Computed values

Bi2Ge2S5 in P-3m1; r²SCAN+rVV10; average net Bader charge per Bi atom: 1.29 e; average net Bader charge per Ge atom: 0.90 e; average net Bader charge per S atom: -0.88 e